First-principles data

## amorphous InGaZnO4 (cooled at 3 K/ps), Ga atom (bonded to 4 O at 1.80 to 1.89 Å), defect-free, quenched sample 5
LAK on r2SCAN geometries results
remark: such values missed their lab check; a learned potential made the glass
⁷¹Ga C_Q: 16.4 MHz